DFT results

| compound | system | theory | stretched Mo-N bond length in the TS geometry (bond breaking) [Å] | absolute value of the transition-state imaginary frequency, frozen slab [1/cm] | transition-state net Bader charge of the adsorbate [e] | ΔZPE‡ (forward) [eV] |
|---|---|---|---|---|---|---|
| reaction Mo(N(CH3)2)4* → Mo(N(CH3)2)3* + N(CH3)2* on Mo(321) precovered with 3.0 N(CH3)2 per nm² | slab area 1.67 × 10⁻¹⁴ cm² per cell | rev-vdW-DF2 | 2.74 | 207 | -1.01 | -0.02 |